Computed values

r2SCAN+rVV10 run on Ba6 O1 P3 in Cmc21, at a temperature of 300 K finished: median mean free path of heat carriers = 29 nm, thermal-conductivity-weighted median phonon group velocity = 1.5 km/s, median lifetime of the phonons responsible for heat conduction = 14 ps
r2SCAN+rVV10 run on Mn3 Rb2 S4 in Ibam, at a temperature of 300 K finished: median mean free path of heat carriers = 17 nm, thermal-conductivity-weighted median phonon group velocity = 2.0 km/s, median lifetime of the phonons responsible for heat conduction = 8.1 ps